Calculated properties

According to PBEsol, Ba<sub>3</sub>ZnSe<sub>4</sub> (R-3c) (remark: without LO-TO splitting) has an ω<sub>max</sub>(Γ) of 254 cm^-1.
According to LDA, W<sub>2</sub>V<sub>2</sub>STe<sub>7</sub> (P3m1) has a magnetic moment per atom of 0.13 Bohr magnetons per atom.
At the LDA level, CsRbK<sub>4</sub>I<sub>6</sub> (C2/m) shows a mean atomic volume of 41.6 Å³ per atom.
According to PET-OMat-S (machine-learned potential), CaSnS2 (P4/nmm) (started as Pmn21) has a relative total energy (P21/m phase taken as zero) of 0.08 meV atom⁻¹.
According to HSE06, ScCsSe<sub>2</sub>O<sub>8</sub> (P-3m1) has a calculated minimum vertical band gap of 5.811 eV and a median optical excitation energy of 12.09 eV.
At the r2SCAN level, PbTi<sub>3</sub>O<sub>7</sub> (P2<sub>1</sub>/m) (uniaxial strain ε = -2% along [100]) shows a unit cell dimension a of 6.479 angstrom, a cell parameter along the b axis of 3.836 angstrom, a lattice parameter c of 10.81 angstrom, a volumetric mass density of 5.774 g/cm³, an avg. NN distance r<sub>NN</sub> of 1.913 angstrom and a minimum first-shell coordination distance d<sub>min</sub> of O of 1.761 angstrom. Experiment gives unstrained PbTi3O7 (monoclinic, P21/m) a density of 5790 kg/m³.
According to HSE06, Cs<sub>2</sub>La<sub>2</sub>Bi<sub>2</sub>S (I4/mmm) has a calculated bandgap of 0.00 eV.
According to GFN1-xTB (tight binding), PbNb<sub>6</sub>S<sub>16</sub> (Amm2) (under an applied pressure of 4 GPa) (remark: doubtful: it relaxed to a cell whose proportions differ from the given one's by over 8%) has an electronic DOS in a window of about ±0.4 eV centered on the Fermi energy of 0.754 states/eV per atom.
According to HSE06, dicesium uranyl tetrachloride (C2/m) (under biaxial strain of +2.25% in the (001) plane) (remark: doubtful: the differences between the cells may be largely numerical noise or rounding) has a direction-averaged hole mass m<sub>h</sub> (harmonic mean) of 4.971 m_e.
At the HISS level, NbGa (Pnma) shows a Voigt–Reuss–Hill shear modulus of 105.1 GPa, an aggregate Young's modulus Y (VRH) of 264.3 GPa, a Γ-point frequency of the computational cell's topmost phonon branch of 306.7 cm^-1, a VRH Poisson's ratio of 0.257, a v<sub>L</sub> (polycrystal) of 6.223 km/s and a shear sound speed (polycrystalline) of 3.559 km/s.
At the BEEF-vdW level, GeGaSbSe (P3m1) shows an elastic tensor component C<sub>44</sub> of 5.23 GPa.
According to SOGGA, Sr2AlNbO6 (C2/m) has an E<sub>form</sub> of -3.08 eV/atom.
At the SevenNet-l3i5+D3(BJ) (machine-learned potential) level, C<sub>18</sub>H<sub>10</sub>Cl<sub>2</sub>N<sub>2</sub> (P2<sub>1</sub>/c) (remark: doubtful: it relaxed to a cell whose proportions differ from the given one's by over 8%) shows an E<sub>form</sub> of -0.05 eV/atom.
According to LAK, TaRh<sub>2</sub> (Immm) (remark: doubtful: it includes the strain energy of another functional's geometry) has an E<sub>form</sub> of -0.42 eV/atom.
At the HSE06 level, zinc metagermanate ilmenite shows a calculated minimum vertical band gap of 4.604 eV and a direction-averaged hole mass m<sub>h</sub> (harmonic mean) of 1.991 m_e.
At the LDA level, ZrTiSnS6 (R3) (remark: doubtful: the gap is so narrow that the bands may be inverted) shows an electron effective mass of 0.70 m_e.